{"formula": "monoclinic SrSiN2", "sg": "P21/c", "xc": "a photovoltaic cell's simulation (drift-diffusion, with HSE06's gap and AMSET on r2SCAN's bands)", "cell efficiency under the laser at 520 nm [%]": 0.00}
{"formula": "tetragonal CuGa3As2Te2", "sg": "P-4m2", "xc": "a photovoltaic cell's simulation (drift-diffusion, with HSE06's gap and AMSET on r2SCAN's bands)", "cell efficiency under the laser at 520 nm [%]": 16.9, "fill factor under the laser at 520 nm [%]": 75, "short-circuit current per watt under the laser at 520 nm [mA/W]": 414, "open-circuit voltage under the laser at 520 nm [V]": 0.55}
{"formula": "Na2GeS3", "sg": "P21/c", "xc": "a photovoltaic cell's simulation (drift-diffusion, with HSE06's gap and AMSET on r2SCAN's bands)", "cell efficiency under the laser at 520 nm [%]": 0.00}
{"formula": "2H-MoTe2", "sg": "P63/mmc", "xc": "a photovoltaic cell's simulation (drift-diffusion, with HSE06's gap and AMSET on r2SCAN's bands)", "cell efficiency under the laser at 520 nm [%]": 24.0, "fill factor under the laser at 520 nm [%]": 79, "short-circuit current per watt under the laser at 520 nm [mA/W]": 418, "open-circuit voltage under the laser at 520 nm [V]": 0.73}
{"formula": "CaZnSiO4·H2O", "sg": "Cc", "xc": "a photovoltaic cell's simulation (drift-diffusion, with HSE06's gap and AMSET on r2SCAN's bands)", "cell efficiency under the laser at 520 nm [%]": 0.00}
{"formula": "rhombohedral TeS2", "sg": "R-3m", "xc": "a photovoltaic cell's simulation (drift-diffusion, with HSE06's gap and AMSET on r2SCAN's bands)", "cell efficiency under the laser at 520 nm [%]": 8.08, "fill factor under the laser at 520 nm [%]": 63, "short-circuit current per watt under the laser at 520 nm [mA/W]": 418, "open-circuit voltage under the laser at 520 nm [V]": 0.31}